{"formula": "clean CoSi2(111) surface with Si–Co–Si trilayer termination", "case": "surface Co atom (bonded to 7 Si, and to Ge of the adsorbate; 0.5 Å below the adsorbate-free surface's top heavy atom) beside reacted GeH4 (split into GeH2 (on Co and Si) and 2 × H (on Si)), coverage 0.91 per nm²", "xc": "r2SCAN on r2SCAN+rVV10 geometries", "remark": "other products may be lower", "Bader atomic charge q(Co) in the electronic ground state [e]": -1.06, "Bader charge on Co in the core-hole state, including the charge of the hole [e]": -0.78}